First-principles data

Ti2CrPd (space group Fm-3m)
functional: r2SCAN
G-modulus: 63 GPa
Young modulus: 169 GPa

Y3Ir7B2 (space group R-3m)
functional: r2SCAN
G-modulus: 85 GPa
Young modulus: 226 GPa

CoNi3 (space group P63/mmc)
functional: r2SCAN
G-modulus: 79 GPa
Young modulus: 211 GPa

MgMoO4 (magnesium molybdate) (space group P-1)
functional: r2SCAN
G-modulus: 46 GPa
Young modulus: 123 GPa

chalcopyrite lithium gallium ditelluride (space group I-42d)
functional: r2SCAN
G-modulus: 15 GPa
Young modulus: 37 GPa

Ti6TlSb (space group Pm-3)
functional: r2SCAN
G-modulus: 50 GPa
Young modulus: 131 GPa

V3Si2O8 (space group Pc)
functional: r²SCAN+U
G-modulus: 99 GPa
Young modulus: 252 GPa

Li2Nd3In4 (space group C2/m)
functional: r2SCAN
G-modulus: 35 GPa
Young modulus: 86 GPa

monoclinic zinc tungsten oxide
functional: r2SCAN
G-modulus: 55 GPa
Young modulus: 149 GPa

Mn3FeS6 (space group R-3)
functional: r2SCAN
G-modulus: 37 GPa
Young modulus: 90 GPa

Hf5Ge3 (space group P63/mcm)
functional: PBEsol
G-modulus: 81 GPa
Young modulus: 204 GPa

Tl3HoS3 (space group P2_1/m)
functional: r²SCAN+rVV10
G-modulus: 15 GPa
Young modulus: 37 GPa

CuAu2NbTe4 (space group P-42m)
functional: r²SCAN+rVV10
G-modulus: 21 GPa
Young modulus: 52 GPa

Mn5Ir (space group Cmmm)
functional: r2SCAN
G-modulus: 78 GPa
Young modulus: 188 GPa

ZnMoO4 (space group P2/c)
functional: r2SCAN
G-modulus: 38 GPa
Young modulus: 104 GPa

Ta3W13 (space group Amm2)
functional: r2SCAN
G-modulus: 139 GPa
Young modulus: 362 GPa